According to HSE06@PBE, tungsten molybdenum oxide (WMo3O12) in Pm (-1.5% biaxial strain in the (001) plane) has a calculated smallest direct gap of 3.580 eV.
According to PET-OMAD-S (machine-learned potential), In4PO4I in C2/m (+3% uniaxial strain along [100]) has a volume of 19 Å³/atom.